Computed values

compound	system	method	remark	log10 of the rate constant from the adsorbed state in s⁻¹ at 400 °C
a-SiO2 (4.1 OH/nm²)	reaction O-[C8H11O2Si]* + MoO2Cl2 → O-MoOCl2(O[C8H11O2Si])* at a full inhibitor layer of trimethoxy(phenyl)silane (bound by SiPh(OMe)3 + H* → SiC8H11O2* + CH4O; 2.1 per nm²), 1.45 nm² cell, gas at 10 Pa	transition-state theory on optB88-vdW//r2SCAN+rVV10	not checked against measurements; one patch of a glass that a learned potential made; the slab has a lower form; with estimated vibrations	3.1